DFT results

r2SCAN molecular dynamics gives the recoil ejection of NH from the surface of β-Si3N4(0001) surface with 6.0 OH/nm² and 6.0 NH/nm² (11.47 eV of recoil energy imparted along the outward normal to the entire NH moiety, attached via 2 N–Si bonds with its N lying 1.35 Å beneath the topmost atom, 1.50 nm² simulation cell, 0 K, single run) an attractive force drawing NH back to the surface after 59.51 fs of 0.31 eV/Å, an attractive force drawing NH back to the surface after 74.95 fs of 0.15 eV/Å and an attractive force drawing NH back to the surface after 91.82 fs of 0.07 eV/Å.